{"compound": "SrLa₂YFe", "space_group": "P4/mmm", "method": "DFT-r2SCAN", "mean Bader charge (Sr) [e]": 0.95, "mean Bader charge (La) [e]": 0.43, "mean Bader charge (Y) [e]": 0.42, "mean Bader charge (Fe) [e]": -2.18}
{"compound": "USiO4", "space_group": "I41/amd", "method": "r2SCAN+U", "mean Bader charge (U) [e]": 2.75, "mean Bader charge (Si) [e]": 3.31, "mean Bader charge (O) [e]": -1.52}
{"compound": "CoZn2Ga", "space_group": "Pmmn", "method": "DFT-r2SCAN", "mean Bader charge (Co) [e]": -0.30, "mean Bader charge (Zn) [e]": 0.10, "mean Bader charge (Ga) [e]": 0.10}
{"compound": "SrTiSn3", "space_group": "P63/mmc", "method": "DFT-r2SCAN", "mean Bader charge (Sr) [e]": 1.37, "mean Bader charge (Ti) [e]": 1.08, "mean Bader charge (Sn) [e]": -0.82}
{"compound": "Mn₂Pt₃Cu₃", "space_group": "Pmmm", "method": "DFT-r2SCAN", "mean Bader charge (Mn) [e]": 0.97, "mean Bader charge (Pt) [e]": -0.79, "mean Bader charge (Cu) [e]": 0.14}
{"compound": "InNbTe₂", "space_group": "P-6m2", "method": "r2SCAN+rVV10", "mean Bader charge (In) [e]": 0.23, "mean Bader charge (Nb) [e]": 1.12, "mean Bader charge (Te) [e]": -0.68}
{"compound": "Sr5Rh14B10", "space_group": "Fmmm", "method": "DFT-r2SCAN", "mean Bader charge (Sr) [e]": 1.35, "mean Bader charge (Rh) [e]": -0.41, "mean Bader charge (B) [e]": -0.10}
{"compound": "RuAl₃", "space_group": "P4₂/mnm", "method": "DFT-r2SCAN", "mean Bader charge (Ru) [e]": -4.91, "mean Bader charge (Al) [e]": 1.64}